Calculated properties

Task: estimate the HISS result for Au2AgZn in P4mm, tetragonal.
Answer: calculated energy band gap 0.00 eV

Q: What does PBEsol+DMFT give for Cu3Au-type MnPt3 ((110) plane strained biaxially by +1.6%, remaining dimensions unchanged)?
A: The largest long-lived d-shell local moment in the paramagnetic state is 4.022 μ_B and the largest instantaneous d-shell magnetic moment is 4.120 μ_B.

Task: estimate the WC result for MoCo in Pmma, orthorhombic (remark: doubtful: it includes the strain energy of another functional's geometry).
Answer: ΔHf -0.02 eV/atom

As measured, ScCuO2 (phase not stated) has an optical gap of 3.3 eV.
Task: estimate the CAM-B3LYP result for ScCuO2 in C2/m.
Answer: calculated energy band gap 6.80 eV

Q: What does PET-OMat-S (machine-learned potential) give for Al5InAs6 in P-31m, trigonal (-2% axial strain in the [1-100] direction)?
A: The softest optical mode frequency at q = 0 (negative if unstable) is 54.39 cm-1.

Q: What does PBEsol give for LuLiSTe in R-3m?
A: The K0 is 51 GPa.

Task: estimate the PET-MAD-S 1.6 (machine-learned potential) result for Rb2AuH in R-3m, rhombohedral.
Answer: ΔHf -0.20 eV/atom

Q: What does r2SCAN give for Ba4CaSe5 in R-3m, rhombohedral ([0001]–[1-100] shear strain: +2.25%) (remark: without LO-TO splitting)?
A: The highest phonon wavenumber at q = 0 (without LO–TO splitting) is 216 cm-1.

Task: estimate the PBEsol result for In3Ga4SbAs6 in Cm, monoclinic.
Answer: ΔHf -0.21 eV/atom

Task: estimate the r2SCAN result for AgCuAl2 in I-4m2.
Answer: mass density 6.304 g/cm3, average distance from each atom to its closest neighbor 2.728 Å, unit-cell parameter a 3.857 Å, c lattice constant 7.979 Å and ⟨d⟩ from the Al site to its 12 NNs 2.759 Å

Q: What does r2SCAN give for Ag3AuSe2 in R32, rhombohedral (-2% axial strain in the [11-20] direction)?
A: The E(ε) − E(0) is 0.617 meV/atom and the uniaxial tensile stress (negative in compression) is -0.429 GPa.

Q: What does rSCAN give for HfTaNbCu in F-43m, cubic (in the HfTaNbIr lattice)?
A: The D(E) averaged from about 0.2 eV below to about 0.2 eV above EF is 0.783 states/eV per atom and the mean Fermi velocity ⟨vF⟩ is 3.646 10⁵ m/s.